{"compound": "ZrTiSn (10-10)", "space_group": "P-62m, no. 189", "system": "19.3 Å film", "method": "DFT-PBEsol", "work function [eV]": 3.9}
{"compound": "SrLa5Ag6", "system": "(010) film, about 8 Å thick ({110} on the underlying cubic axes), with Mg for the outermost Ag", "method": "DFT-HSE06", "work function [eV]": 3.6}
{"compound": "OsO2Cl2", "space_group": "I4/mmm, no. 139", "system": "two-dimensional structure, 2 layers", "method": "r²SCAN+D3(BJ)", "remark": "doubtful", "work function [eV]": 7.0}
{"compound": "Ni2Zn2Ge (10-10)", "space_group": "P-3m1, no. 164", "system": "10.2 Å film", "method": "DFT-HSE06", "work function [eV]": 4.3}
{"compound": "Ti2Pd2Sn (0001)", "space_group": "R-3m, no. 166", "system": "9.5 Å film", "method": "r²SCAN+D3(BJ)-ATM", "work function [eV]": 3.7}
{"compound": "SrTiNiAs2 (100)", "space_group": "I-4m2, no. 119", "system": "5.9 Å film", "method": "HSEsol", "work function [eV]": 3.9}
{"compound": "TiZn3", "system": "slab model of the (0001) surface, about 8 Å thick", "method": "HISS", "work function [eV]": 3.9}
{"compound": "AuBi (10-10)", "space_group": "P63/mmc, no. 194", "system": "11.9 Å film", "method": "DFT-r2SCAN", "work function [eV]": 4.0}
{"compound": "HfTaNb", "space_group": "P3m1", "system": "(11-20) surface, 7.0 Å film", "method": "r²SCAN+SOC", "work function [eV]": 4.7}
{"compound": "Nb4AgSnC2", "space_group": "P-6m2", "system": "(11-20) surface, 4.8 Å film", "method": "DFT-HSE06", "work function [eV]": 3.9}
{"compound": "YAuSi", "space_group": "P-62m", "system": "(10-10) surface, 18.0 Å film", "method": "HSE12", "work function [eV]": 2.8}
{"compound": "Hf2TaSi2 (100)", "space_group": "P4/mbm, no. 127", "system": "16.9 Å film", "method": "DFT-PBEsol", "work function [eV]": 4.0}
{"compound": "InGeS3", "system": "substitutional Cd impurity at the In site in a sheet, 1 in 8", "method": "DFT-r2SCAN", "work function [eV]": 6.5}
{"compound": "MgHfSn2 (10-10)", "space_group": "R-3m, no. 166", "system": "8.6 Å film", "method": "DFT-PBEsol", "work function [eV]": 3.9}
{"compound": "rhombohedral Ni3Se2 (10-10)", "system": "6.9 Å film", "method": "MS1", "work function [eV]": 4.9}
{"compound": "CaZn2Sn2 (100)", "space_group": "I4/mmm, no. 139", "system": "6.7 Å film", "method": "DFT-r2SCAN", "work function [eV]": 4.2}
{"compound": "WRu3Al2", "system": "slab model of the (110) surface, about 8 Å thick ({110} on the underlying cubic axes), with Cu for the outermost Al", "method": "DFT-r2SCAN", "work function [eV]": 4.8}
{"compound": "ScCo (110)", "space_group": "Pm-3m, no. 221", "system": "6.5 Å film", "method": "PBEsol+SOC", "remark": "doubtful", "work function [eV]": 4.1}
{"compound": "Ti2CAs (11-20)", "space_group": "R-3m, no. 166", "system": "9.5 Å film", "method": "r²SCAN+SOC", "work function [eV]": 4.3}
{"compound": "Ni3AuSb8 (0001)", "space_group": "R-3, no. 148", "system": "3.6 Å film", "method": "DFT-r2SCAN", "work function [eV]": 4.3}
{"compound": "Fe2TlSe2 (100)", "space_group": "I4/mmm, no. 139", "system": "7.2 Å film", "method": "DFT-HSE06", "remark": "doubtful", "work function [eV]": 3.7}
{"compound": "TaRhCoZn (110)", "space_group": "F-43m, no. 216", "system": "4.2 Å film", "method": "DFT-PBEsol", "work function [eV]": 4.7}
{"compound": "HfTi6Sn4 (10-11)", "space_group": "R-3m, no. 166", "system": "14.3 Å film", "method": "DFT-PBEsol", "work function [eV]": 3.9}
{"compound": "Ca2HgSn (110)", "space_group": "Fm-3m, no. 225", "system": "16.0 Å film", "method": "DFT-PBEsol", "remark": "doubtful: the k-mesh, or the interpolation on it, may be too coarse", "work function [eV]": 3.2}